DFT results

La4MgOS6 (space group P63mc), neutral Mg-on-La antisite (10-fold site), 24-atom cell by PBE+D3 (remark: doubtful) -> net spin moment of the cell 0.000 μB, largest spin moment on one atom 0.000 μB